Simulation summary

| compound | case | theory | remark | base-10 logarithm of the dilute-gas permeability P in mol/(m s Pa) at 25 °C, median across 5 cells |
|---|---|---|---|---|
| normal-density amorphous SiO$_{2}$ generated by bond switching | one CO2 molecule | transition-state theory on r2SCAN+rVV10 | not checked against measurements; the glass is a bond-switching model; may hold only below about 10^4 Pa; uncertain by an order of magnitude or more; a real film may be far more permeable | -26.3 |